Simulation summary

crystal  symmetry  theory  ΔEf [eV/atom]
MgCu2TiTe4  I-4  GGA-PBE  -0.40
SnZnSSe  Pmc21, no. 26  rVV10  -0.51
In2GaP3  P3m1, no. 156  PBE+D3  -0.32
In3PSb2  I-4m2, no. 119  GGA-PBE  -0.13